Simulation summary

[ωB97M-V/SMD//B3LYP-D4] the aqueous oxidation of the Si-Si bond of SiF3-SiF3 (a cluster model of silicon) by H2O2, 3 further explicit waters, etchant at 1 mol/L, multistep oxidation (remark: this method missed its lab check; no saddle was found, so a constrained structure stands in for it): electronic energy of the sixth transition state relative to the separated reactants (Si-O breaks) = -57.5 kJ/mol